DFT results

Crystal & Space group & Functional & Remark & Energy of mixing from AgAlSTe and NaAlSTe in the I212121 structure [meV/atom] \\
\hline
NaAgAl2S2Te2 & C2 & PET-OMAD-S (machine-learned potential) & doubtful: the cell and its end members may not have kept one structure & 3.804 \\